Simulation summary

At the r²SCAN level, scandium iridium silicide (Sc<sub>5</sub>Ir<sub>4</sub>Si<sub>10</sub>) (space group P4/mbm, No. 127) shows a field gradient Vzz (Ir) of -9.60 ×10²¹ V/m², a field gradient's asymmetry (Ir) of 0.28, a quadrupole coupling size (Ir) of 189 MHz and a highest NQR line (Ir) of 96.0 MHz.
According to HSE, Ac3InGa5O14 (space group P321) has a sizes of the largest moments within atomic spheres (O) of 0.22 μB.